First-principles data

| crystal | method | remark | ΔE_ads from the free atom (negative = exothermic) [eV] |
|---|---|---|---|
| Al self-adatom on Al(111) with 25 at.% Ni in the outermost layer | r2SCAN+rVV10 | this method missed its lab check on metal adatoms; a lower site may have been missed; the adatom is metastable, as it's lower once it enters or rearranges the surface; the adatom is partly embedded, or the surface buckles under it; the clean slab's structure differs between functionals; the added element's arrangement is assumed | -3.640 |